Calculated properties

| crystal | symmetry | system | method | remark | isotropic ³¹P hyperfine coupling a [MHz] | axial ³¹P hyperfine coupling b (A∥ = a + 2b) [MHz] |
|---|---|---|---|---|---|---|
| InP | - | substitutional Si impurity at the P site (Si_P), charge 0, spin 1/2, about Cs symmetry, nucleus: P with 4 In at 2.55 to 2.57 Å, 4.16 Å from the atom with the most spin | r2SCAN on HSE06 geometries | sensitive to the k-mesh; the isotropic part lacks core polarization | 13.0 | 9.96 |
| zinc-blende GaP | F-43m | Cr on Ga's site, charge 0, spin 3/2, about C3v symmetry, nucleus: P with 3 Ga at 2.35 to 2.38 Å and 1 Cr at 2.36 Å, 2.36 Å from the atom with the most spin, mean of 3 alike | PBEsol on HSE06 geometries | the isotropic part lacks core polarization; in a test radical the isotropic part was over 25% off the all-electron value | -45.0 | -8.99 |